Calculated properties

compound  symmetry  case  method  remark  work function [eV]
ScZrRuCo (110) surface  P4mm  4.5 Å film  HSE06  doubtful  3.76
CaNiIn2  -  (001) film, about 8 Å thick, with Sn for the outermost In  PBEsol  -  4.19
SrPdIn (10-10) surface  P-62m  13.0 Å film  HSE06  -  2.54
Ni6In2C  Fm-3m  (111) surface, 4.3 Å film  PBEsol  -  4.95
TaRhNiZn (100) surface  I-4m2  7.7 Å film  PBEsol  -  4.66
ZrNbNiP  P21/m  (010) surface, 7.1 Å film  HSE06  -  3.69
Ni2SnSb  -  (010) film, about 10 Å thick (on the ordered crystal's own axes), with Ge for the outermost Sn  PBEsol  -  4.56
Cr4N (010) surface  Fdd2  4.6 Å film  LDA  doubtful  4.16
MgLaPdSi2  I-4m2  (100) surface, 12.5 Å film  r2SCAN+D3(BJ)-ATM+SOC  -  3.77
Sc3PtGa5 (10-10) surface  P-62m  11.4 Å film  HSE06  -  3.83
Ca2Zn3 (100) surface  Immm  6.6 Å film  BLYP  -  1.89
La6CO5 (010) surface  C2/m  10.9 Å film  WC  -  0.90
TiCoGe  -  (10-10) film, about 10 Å thick (on the ordered crystal's own axes), with Ni for the outermost Co  r2SCAN  -  4.95
TaSnSSe3  Pm  sheet, 4 layers  r2SCAN+D3(BJ)  doubtful  5.28
SrNiCu2 (11-20) surface  R3m  4.1 Å film  AM05  -  3.24
SrCa4Au2  -  (001) film, about 8 Å thick (on the ordered crystal's own axes), with Ba for the outermost Ca  MS-PBEl  -  2.08